formula & symmetry & case & method & remark & result \\
\hline
Rb2HgO2 & I4/mmm & holes & HSE06 + SOC & - & Seebeck coefficient α for a doping density of 1e+18/cm³ at 300 K 679 μV K⁻¹; Seebeck coefficient α for a doping density of 1e+19/cm³ at 300 K 482 μV K⁻¹; Seebeck coefficient α for a doping density of 1e+20/cm³ at 300 K 294 μV K⁻¹; Seebeck coefficient α for a doping density of 1e+21/cm³ at 300 K 159 μV K⁻¹ \\
BaYCuSeS2 & Cmcm & electrons in the conduction band & r²SCAN + SOC & - & Seebeck coefficient α for a doping density of 1e+18/cm³ at 300 K -456 μV K⁻¹; Seebeck coefficient α for a doping density of 1e+19/cm³ at 300 K -262 μV K⁻¹; Seebeck coefficient α for a doping density of 1e+20/cm³ at 300 K -97 μV K⁻¹; Seebeck coefficient α for a doping density of 1e+21/cm³ at 300 K -23 μV K⁻¹ \\
t-ZrO2 & - & holes & r²SCAN + SOC & - & Seebeck coefficient α for a doping density of 1e+18/cm³ at 300 K 765 μV K⁻¹; Seebeck coefficient α for a doping density of 1e+19/cm³ at 300 K 567 μV K⁻¹; Seebeck coefficient α for a doping density of 1e+20/cm³ at 300 K 370 μV K⁻¹; Seebeck coefficient α for a doping density of 1e+21/cm³ at 300 K 184 μV K⁻¹ \\
RbAsF6 & R-3 & holes & HSE06 + SOC & The holes are so heavy that they may hop rather than move in bands, which the calculation assumes & Seebeck coefficient α for a doping density of 1e+18/cm³ at 300 K 855 μV K⁻¹; Seebeck coefficient α for a doping density of 1e+19/cm³ at 300 K 657 μV K⁻¹; Seebeck coefficient α for a doping density of 1e+20/cm³ at 300 K 458 μV K⁻¹; Seebeck coefficient α for a doping density of 1e+21/cm³ at 300 K 261 μV K⁻¹ \\
KLiYF5 & P21/c & holes & r²SCAN + SOC & The holes are so heavy that they may hop rather than move in bands, which the calculation assumes & Seebeck coefficient α for a doping density of 1e+18/cm³ at 300 K 795 μV K⁻¹; Seebeck coefficient α for a doping density of 1e+19/cm³ at 300 K 596 μV K⁻¹; Seebeck coefficient α for a doping density of 1e+20/cm³ at 300 K 398 μV K⁻¹; Seebeck coefficient α for a doping density of 1e+21/cm³ at 300 K 195 μV K⁻¹ \\
BaAgAuSe2 & Cmme & holes & r²SCAN + SOC & The undoped crystal's own electrons and holes change the coefficient by 10 μV/K or more up to 10¹⁸ per cm³ at 900 K, and the second set's often at heavier doping and lower temperature too. Those values hang on the gap, and on giving electrons and holes the same relaxation time. r2SCAN usually makes a gap too narrow. HSE06 gives these bands a gap of 1.26 eV & Seebeck coefficient α for a doping density of 1e+18/cm³ at 300 K 397 μV K⁻¹; Seebeck coefficient α for a doping density of 1e+19/cm³ at 300 K 207 μV K⁻¹; Seebeck coefficient α for a doping density of 1e+20/cm³ at 300 K 67 μV K⁻¹ \\
Sr2SnSbP & P21/m & electrons & HSE06 + SOC & - & Seebeck coefficient α for a doping density of 1e+18/cm³ at 300 K -329 μV K⁻¹; Seebeck coefficient α for a doping density of 1e+19/cm³ at 300 K -149 μV K⁻¹; Seebeck coefficient α for a doping density of 1e+20/cm³ at 300 K -43 μV K⁻¹; Seebeck coefficient α for a doping density of 1e+21/cm³ at 300 K -44 μV K⁻¹ \\
CdBeSe2 & I-42d & electrons in the conduction band & r²SCAN + SOC & - & Seebeck coefficient α for a doping density of 1e+18/cm³ at 300 K -281 μV K⁻¹; Seebeck coefficient α for a doping density of 1e+19/cm³ at 300 K -112 μV K⁻¹; Seebeck coefficient α for a doping density of 1e+20/cm³ at 300 K -30 μV K⁻¹ \\
anti-Ruddlesden-Popper Ca4P2O & - & holes & HSE06 + SOC & - & Seebeck coefficient α for a doping density of 1e+18/cm³ at 300 K 521 μV K⁻¹; Seebeck coefficient α for a doping density of 1e+19/cm³ at 300 K 327 μV K⁻¹; Seebeck coefficient α for a doping density of 1e+20/cm³ at 300 K 161 μV K⁻¹; Seebeck coefficient α for a doping density of 1e+21/cm³ at 300 K 57 μV K⁻¹ \\
Cu2HgSnTe2S2 & Fmm2 & electrons in the conduction band & HSE06 + SOC & - & Seebeck coefficient α for a doping density of 1e+18/cm³ at 300 K -287 μV K⁻¹; Seebeck coefficient α for a doping density of 1e+19/cm³ at 300 K -126 μV K⁻¹; Seebeck coefficient α for a doping density of 1e+20/cm³ at 300 K -43 μV K⁻¹ \\
SrAl2Si2O8 & C2/c & holes & HSE06 + SOC & The holes are so heavy that they may hop rather than move in bands, which the calculation assumes & Seebeck coefficient α for a doping density of 1e+18/cm³ at 300 K 737 μV K⁻¹; Seebeck coefficient α for a doping density of 1e+19/cm³ at 300 K 538 μV K⁻¹; Seebeck coefficient α for a doping density of 1e+20/cm³ at 300 K 339 μV K⁻¹; Seebeck coefficient α for a doping density of 1e+21/cm³ at 300 K 132 μV K⁻¹ \\
MgHgSe2 & Pmn21 & electrons in the conduction band & r²SCAN + SOC & - & Seebeck coefficient α for a doping density of 1e+18/cm³ at 300 K -235 μV K⁻¹; Seebeck coefficient α for a doping density of 1e+19/cm³ at 300 K -84 μV K⁻¹; Seebeck coefficient α for a doping density of 1e+20/cm³ at 300 K -25 μV K⁻¹ \\
LiAlGe & F-43m & holes & r²SCAN + SOC & The undoped crystal's own electrons and holes change the coefficient by 10 μV/K or more up to 10¹⁸ per cm³ at 300 K, up to 10¹⁹ at 600 K and up to 10²⁰ at 900 K, and the second set's often at heavier doping and lower temperature too. Those values hang on the gap, and on giving electrons and holes the same relaxation time. r2SCAN usually makes a gap too narrow. HSE06 gives these bands a gap of 0.35 eV & Seebeck coefficient α for a doping density of 1e+18/cm³ at 300 K 408 μV K⁻¹; Seebeck coefficient α for a doping density of 1e+19/cm³ at 300 K 242 μV K⁻¹; Seebeck coefficient α for a doping density of 1e+20/cm³ at 300 K 105 μV K⁻¹; Seebeck coefficient α for a doping density of 1e+21/cm³ at 300 K 30 μV K⁻¹ \\
Rb2ZnI4 & P21/m & electrons in the conduction band & HSE06 + SOC & - & Seebeck coefficient α for a doping density of 1e+18/cm³ at 300 K -374 μV K⁻¹; Seebeck coefficient α for a doping density of 1e+19/cm³ at 300 K -188 μV K⁻¹; Seebeck coefficient α for a doping density of 1e+20/cm³ at 300 K -75 μV K⁻¹; Seebeck coefficient α for a doping density of 1e+21/cm³ at 300 K -15 μV K⁻¹ \\
Sn2WO5 & P21/c & holes & r²SCAN + SOC & - & Seebeck coefficient α for a doping density of 1e+18/cm³ at 300 K 678 μV K⁻¹; Seebeck coefficient α for a doping density of 1e+19/cm³ at 300 K 480 μV K⁻¹; Seebeck coefficient α for a doping density of 1e+20/cm³ at 300 K 284 μV K⁻¹; Seebeck coefficient α for a doping density of 1e+21/cm³ at 300 K 102 μV K⁻¹ \\
CuIn2PS2 & I-4m2 & holes & r²SCAN + SOC & The undoped crystal's own electrons and holes change the coefficient by 10 μV/K or more up to 10¹⁸ per cm³ at 300 K, up to 10¹⁹ at 600 K and up to 10²⁰ at 900 K, and the second set's often at heavier doping and lower temperature too. Those values, of which some even have their sign reversed, hang on the gap, and on giving electrons and holes the same relaxation time. r2SCAN usually makes a gap too narrow. HSE06 gives these bands a gap of 0.97 eV & Seebeck coefficient α for a doping density of 1e+18/cm³ at 300 K 467 μV K⁻¹; Seebeck coefficient α for a doping density of 1e+19/cm³ at 300 K 349 μV K⁻¹; Seebeck coefficient α for a doping density of 1e+20/cm³ at 300 K 194 μV K⁻¹; Seebeck coefficient α for a doping density of 1e+21/cm³ at 300 K 75 μV K⁻¹ \\